LaYSeS(11-20) surface (R3m), 8.0 Å thick by r²SCAN+SOC (remark: doubtful: it includes the strain energy of another functional's geometry) => surface energy σ 1.06 J m-2
Sc₂Pd₂Ge₃ (P2₁/m) by DFT-r2SCAN => density of states N(E) averaged over approximately EF ± 0.4 eV 0.438 states/eV per atom
tetragonal hafnia, Hf-site vanadium, doped with 25% vanadium by DFT-HSE06 => computed largest gap near EF 2.663 eV, computed HOMO-LUMO energy gap ΔEHL 2.663 eV, net magnetic moment of the simulation cell (spin only) 1 μB, highest spin magnetic moment among all atomic sites 0.815 μB [experiment: undoped HfO2 (monoclinic, P21/c): band gap 5.8 eV]
Pd₅Sn₂ (Ibam) by PET-OMAD-S (machine-learned potential) => lowest Γ-point phonon frequency excluding acoustic modes (imaginary reported as negative) -27.36 cm⁻¹
Fe2Zr2CSi2 (C2/m) by DFT-PBEsol => enthalpy of formation -0.81 eV/atom
VSn2S6 (R-3), sheet, 1 layer by rVV10 => enthalpy of formation -0.50 eV/atom
Cd₂HgSe₂Te (Imm2) by mBEEF => computed energy band gap 0.31 eV
La6Co2N (C2/m), (010) surface, 5.7 Å film by WC => workfunction 1.60 eV
Au₂Ag (I4/mmm), Ag-site Li, 1 out of 9 by DFT-PBEsol => density of states N(E) averaged over approximately EF ± 0.4 eV 0.269 states/eV per atom
BaCaZnSb₂ (Cmc2₁), Sb-site Ge (8-fold site), 1 out of 12 by DFT-PBEsol (remark: doubtful) => substitutional energy 1.09 eV
AcCuTeO6 (P312) by BEEF-vdW => electron effective mass 1.32 m₀
Co₂CrS₄ (P-42m) by optPBE-vdW => density of states N(E) averaged over approximately EF ± 0.4 eV 0.755 states/eV per atom, spin polarization near the Fermi level 19.16 %, highest spin magnetic moment among all atomic sites 0.759 μB
BaRh3B2 (P6/mmm), Ni substituting for Rh, 1 in 18 by DFT-PBEsol => density of states N(E) averaged over approximately EF ± 0.4 eV 0.343 states/eV per atom
HfSbTe(100) surface (Immm), 3.8 Å thick by TM => electron affinity χ 4.03 eV
Heusler ScCu₂Ga(110) surface, 6.5 Å thick by DFT-HSE06 (remark: doubtful: it includes the strain energy of another functional's geometry) => surface energy σ 1.46 J m-2
IrCo, (010) film, about 8 Å thick ({0001} on the underlying hexagonal axes) by DFT-HSE06 (remark: doubtful) => workfunction 5.14 eV